Ni6CoZr (space group No. 123) was studied in MACE-MPA-0 (machine-learned potential), where its bulk modulus equals 188 GPa. Within DFT-r2SCAN, Sn3GaPt2Ca2 (space group No. 8) (under an applied pressure of 0.5 GPa) is found to have a cell length a of 10.78 Å, a b lattice parameter of 4.383 Å, a unit cell dimension c of 7.352 Å, a density of 8.565 g cm⁻³, a mean NN distance of 2.779 Å and a min. Ca–1NN distance of 2.960 Å. Within WC, Ta2O5 (space group No. 12) ((010) biaxial strain, ε = -1.5%) is found to have a CBM effective mass of 0.68 m_0. Within DFT-PBEsol, K2CsOCl (space group No. 127) is found to have a calculated electronic band gap of 0.69 eV. Sn2Zn2SrLa (space group No. 164) was studied in PET-OMat-S (machine-learned potential), where its enthalpy of formation equals -0.59 eV per atom. ZnAuNi2 (space group No. 139) (under biaxial strain of -2.25% in the (001) plane, other dimensions fixed) was studied in r2SCAN-L (remark: doubtful: the average over energy may be far from the value at the Fermi level itself, and can even change the other way), where its density of states within about 0.2 eV of the Fermi energy equals 0.844 states/eV per atom. Al4Ta2Sc (space group No. 139) was studied in r2SCAN+D3(BJ)-ATM, where its density of states within about 0.2 eV of the Fermi energy equals 0.362 states/eV per atom. Ag3AsS4 (space group No. 31) was studied in DFT-HSE06, where its CBM effective mass equals 0.21 m_0. In2ZrBr2I4 (space group C2/m) was studied in DFT-HSE06, where its volume per atom equals 40.5 Å^3/atom. Within DFT-r2SCAN, AgYTe2 (space group No. 12) is found to have a transverse sound velocity vt of the polycrystalline aggregate of 1.698 km s⁻¹ and a Debye temperature ΘD from the average sound velocity of 179.1 K. Within MS1, Cs3BiAs6Se12 (space group P-3) (remark: doubtful: it includes the strain energy of another functional's geometry) is found to have an enthalpy of formation of -0.50 eV per atom. Pt5SSe4Te5 (space group No. 156) ((0001) biaxial strain, ε = -0.5%) was studied in HSE06+D3(BJ), where its calculated electronic band gap equals 0.00 eV. Within N12, Pt2Si3 (space group No. 116) is found to have a density of states within about 0.4 eV of the Fermi energy of 0.391 states/eV per atom. Al2Co3 (space group No. 166) (uniaxial ε_[0001] = +1.6%, ε⊥ = 0) was studied in DFT-r2SCAN, where its net magnetization equals 0.69 μ_B/atom. Lu4Sb2BiAs (space group No. 160) (R3m atomic arrangement with 30% mixed pairs) was studied in DFT-PBEsol, where its density of states within about 0.4 eV of the Fermi energy equals 0.183 states/eV per atom and its energy measured from that of the R-3m ordering with an unlike-pair fraction of 40% equals 0.572 meV/atom. AlPd2 (space group No. 140) was studied in mBEEF, where its volume per atom equals 14.6 Å^3/atom. Within DFT-r2SCAN, CrLi2NaO4 (space group No. 121) is found to have a largest atomic spin magnetic moment of 0.973 μ_B. Within TM, CuCd5 (space group No. 123) is found to have a density of states within about 0.2 eV of the Fermi energy of 0.353 states/eV per atom. SnGe2Se3 (space group No. 11) was studied in DFT (LDA) (remark: doubtful: the gap is so narrow that the bands may be crossed or inverted), where its calculated minimum direct band gap equals 0.075 eV. Ag2GeS3 (space group Cmc21) (+1.6% biaxial strain in the (100) plane) was studied in DFT-PBEsol, where its strain energy Es equals 2.708 meV/atom and its average of the two in-plane principal stresses (tension taken as positive) equals 1.299 GPa. cubic perovskite PbCsCl3 ((001) biaxial strain, ε = +0.5%) was studied in CHGNet 0.3.0 (machine-learned potential), where its strain energy Es equals 0.288 meV/atom and its average of the two in-plane principal stresses (tension taken as positive) equals 0.241 GPa. Bi2Ca4SrO2 (space group No. 25) was studied in DFT-r2SCAN, where its volume per atom equals 25.2 Å^3/atom. Within TPSSh, Fr2KAlCl6 (space group Fm-3m) is found to have a calculated minimum direct band gap of 5.752 eV and a median photon energy hν for optical transitions of 11.49 eV. PdPt2AgO6 (space group Cmmm) (+2.4% biaxial strain in the (001) plane) was studied in DFT-r2SCAN, where its volume per atom equals 12.0 Å^3/atom.